## isolated neutral Lu–Hg diatomic system, lowest-energy spin-unrestricted solution found
scalar-relativistic LDA results
remark: unlike r2SCAN's
net number of unpaired spins (1 Å apart): 1